Calculated properties

## Li4UO5 in I4/m, (110) surface, thickness t = 9.5 Å
TASK results
computed band gap: 2.67 eV

## Y2Ga6As7N in Amm2
GGA-PBEsol results
computed band gap: 0.00 eV

## MnFe4PtNi2 in Cm
HSE results
computed band gap: 0.00 eV

## MgHfZrAg in P4mm, (110) surface, thickness t = 6.7 Å
DFT-LDA results
computed band gap: 0.00 eV

## As2O3 in C2, freestanding sheet, 1 monolayer
HSE12s results
computed band gap: 5.47 eV
measured: bulk As2O3 (phase not stated): band gap = 4.0 eV (approximate value)

## VIr2 in I41/amd, (101) surface, 3.7 Å film
DFT-LDA results
computed band gap: 0.00 eV

## Ta9Nb2 in C2/m, (001) surface, 10.9 Å film
HSE12 results
computed band gap: 0.00 eV

## AuN2Se in P-1
r2SCAN+rVV10 results
computed band gap: 1.37 eV

## MgH2OCl2 in Pnma
BLYP results
computed band gap: 5.62 eV

## Sr4Ca6Pd3Ir in P1
r2SCAN+D3(BJ)+SOC results
computed band gap: 0.00 eV

## ScOCl in Pmmn, freestanding sheet, 1 monolayer
HSE06+D3 results
computed band gap: 6.07 eV

## USeO5 in P2_1/m
HSE06+D3(BJ) results
computed band gap: 4.08 eV